Computed values

We ran PBEsol on trigonal Au5Cu4Ge2Sb (space group No. 156) and found that its crystallographic density Dx is 12.72 g cm⁻³, its mean nearest-neighbour distance is 2.575 angstrom, its lattice parameter a is 4.224 angstrom, its lattice constant c is 12.73 angstrom and its mean first-shell distance ⟨R⟩ for the Au site is 2.948 angstrom. When tetragonal SrAgO2 (space group No. 123) is calculated with r²SCAN, the near-Fermi-level density of states (DOS, window half-width ≈ 0.2 eV) is 0.152 states/eV per atom, the average electron speed at the Fermi level is 8.435 10⁵ m/s, the Hill shear modulus is 53.47 GPa, the polycrystalline Young's modulus (Hill) is 137.2 GPa, the elastic stiffness constant C11 is 276.9 GPa and the elastic stiffness constant C12 is 112.4 GPa.